Crystal & Space group & System & Theory & Remark & Result \\
\hline
hexagonal WSi$_{2}$ & P6$_{2}$22 & at 600 K & r2SCAN meta-GGA & - & size of cubic forces relative to harmonic forces in per cent for classical thermal motion 16; four-phonon scattering as a percentage of all scattering of heat-carrying phonons 4; coherences' conductivity κ$_{C}$ as a percentage of total lattice thermal conductivity 5 \\
tetragonal Tl$_{4}$HgI$_{6}$ & P4/mnc & - & r2SCAN+rVV10 & - & maximum phonon frequency 178 cm⁻¹; highest Γ-point LO phonon wavenumber 177 cm⁻¹; DOS-weighted average phonon frequency ω$_{av}$ 55 cm⁻¹; Θ$_{D}$ from the first moment of the phonon DOS 105 K; largest frequency gap in the phonon band structure 52 cm⁻¹; zero-point energy (ZPE) 10.2 meV atom⁻¹ \\
orthorhombic CaMgAu & Pnma & - & r2SCAN meta-GGA & - & maximum phonon frequency 245 cm⁻¹; DOS-weighted average phonon frequency ω$_{av}$ 141 cm⁻¹; Θ$_{D}$ from the first moment of the phonon DOS 270 K; largest frequency gap in the phonon band structure 35 cm⁻¹; zero-point energy (ZPE) 26.2 meV atom⁻¹; specific heat at constant volume at 298 K 0.273 kJ/(kg K) \\
orthorhombic Y$_{3}$AlO$_{6}$ & Cmc2$_{1}$ & - & r2SCAN meta-GGA & - & single-axis rms displacement u$_{rms}$ (Y, 298 K) 0.064 angstrom; single-axis rms displacement u$_{rms}$ (Al, 298 K) 0.064 angstrom; single-axis rms displacement u$_{rms}$ (O, 298 K) 0.076 angstrom \\
orthorhombic MgSnN$_{2}$ & - & - & r2SCAN meta-GGA & without LO-TO splitting & maximum zone-center phonon frequency (no LO-TO splitting) 671 cm⁻¹ \\
monoclinic Cd$_{2}$Sn$_{2}$As$_{3}$P & C2 & electron transport & r2SCAN + spin-orbit coupling & The undoped crystal's own electrons and holes change the coefficient by 10 μV/K or more up to 10¹⁸ per cm³ at 600 K and up to 10¹⁸ at 900 K, and the second set's often at heavier doping and lower temperature too. Those values hang on the gap, and on giving electrons and holes the same relaxation time. r2SCAN usually makes a gap too narrow. HSE06 gives these bands a gap of 0.50 eV & maximum power factor divided by relaxation time at room temperature 0.53 ×10¹⁰ W/(m K² s); maximum power factor divided by relaxation time at 600 K 1.6 ×10¹⁰ W/(m K² s); maximum power factor divided by relaxation time at 900 K 3.7 ×10¹⁰ W/(m K² s) \\
monoclinic MnPdTiSe$_{4}$ & Cm & at 300 K & r2SCAN meta-GGA & - & median mean free path of heat-carrying phonons 6.9 nm; median v$_{g}$ (heat carriers) 1.8 km/s; median relaxation time of heat-carrying phonons 3.4 ps \\
monoclinic Ga$_{2}$V$_{3}$O$_{8}$ & C2/c & - & r2SCAN+U & - & specific heat at constant volume at 298 K 0.563 kJ/(kg K) \\